First-principles data

Within r2SCAN, F at the fcc Cu Σ17(410)[001] symmetric tilt grain boundary (Γ = 1/0.79 atoms/nm²) (remark: not checked against measurements) is found to have a free-surface segregation energy, ΔE_seg^FS, relative to substitutional solute in bulk Cu, with the solute where cleavage leaves it (negative = segregation favored) of -2.43 eV.